Computed values

| Crystal | Symmetry | Case | Method | Remark | Result |
|---|---|---|---|---|---|
| W (110), bare | - | reaction Mo(CO)6 → Mo(CO)5* + CO* at a full inhibitor layer of 1,2,4-triazole (bound by triazole → C2H3N3*; 2.7 per nm²), 1.48 nm² cell, gas at 10 Pa | transition-state theory on optB88-vdW//r²SCAN+rVV10 | not checked against measurements; an unconfirmed saddle; with estimated vibrations | log10(k/s⁻¹) from the adsorbed state at 250 °C 12.2 |
| O adsorbed on clean TiN(100), coverage 5.6 nm⁻² | - | removal of one surface atom as Ti(g), 0.71 nm² cell | rev-vdW-DF2//r²SCAN+rVV10 | not checked against measurements; a rebuilt layer, which a real surface needn't reach; an upper bound | E_removal (easiest site found, any ligands from the surface) 12.06 eV |
| amorphous In-Zn-O with In:Zn = 5:1 | - | In atom (bonded to 6 O; 3.00 Å from the defect) at interstitial H (charge +1; as a hydroxyl; nearest metals In at 2.5 Å, In at 2.6 Å, In at 2.7 Å, In at 2.9 Å and In at 3.0 Å) | r2SCAN | not checked against measurements; a learned potential made the glass; without the cell's charged background, about 0.2 eV higher per unit of positive charge; with the core hole its sign may differ | initial-state chemical shift of the In 1s binding energy from its mean in the defect-free film -0.20 eV; change in the atom's initial-state In 1s binding energy on introducing the defect -0.12 eV |
| dissociative ionization of gaseous W(CO)2(N2) to W(CO)2⁺ + N2 + 2e⁻ by electron impact | - | - | ωB97M-V//ωB97X-D3(BJ) | not checked against measurements; unsure, as CCSD(T) disagrees; a ground state's spin is unsure | 0 K thermochemical threshold energy 8.27 eV |
| CoSi2 | Fm-3m | Si-site Al (Al_Si) | PBEsol on r²SCAN geometries | not checked against measurements | solution energy of Al relative to bulk Al and bulk Si 0.37 eV |
| gas-phase reaction e + GeFCl2 → GeFCl + Cl⁺ + 2e | - | - | r²SCAN-D4//ωB97X-D3(BJ) | not checked against measurements | 0 K thermochemical threshold energy 15.04 eV |
| Er-doped, O-deficient anatase TiO2 (2 Er_Ti + 1 V_O in 8 f.u.) | - | lowest arrangement found, stress-free, space group P1, the ideal anatase cell's axes a ≤ b | PBEsol on r²SCAN+rVV10 geometries | this method missed its lab check; the anatase cell is probably only metastable; the anatase cell is partly reconstructed | ε∞,aa 5.32; electronic dielectric constant ε∞ along b 5.15; high-frequency dielectric constant along c 5.34 |
| the gas-phase reaction Ti(C5Me5)(OMe)3 → Ti(C5Me5)H(OMe)2 + HCHO | - | - | PBE0-D3(BJ) | not checked against measurements | reaction enthalpy change, ΔH_rxn (298 K) 220.7 kJ/mol; molar reaction entropy Δ_rS_m at 298 K and 1 bar 159 J/(mol K) |